{"compound": "MoTiWS₆", "system": "freestanding sheet, -1% in-plane uniaxial strain perpendicular to the shortest lattice vector", "method": "PBE", "electron affinity (EA) [eV]": 5.76}
{"compound": "monoclinic Ni₂CoFe", "space_group": "Cm", "system": "biaxial ε_∥ = +1%, (001) plane", "method": "MACE-MPA-0 (machine-learned potential)", "strain energy per atom [meV per atom]": 2.007, "direction-averaged in-plane stress σ_ip (positive for tension) [GPa]": 2.811}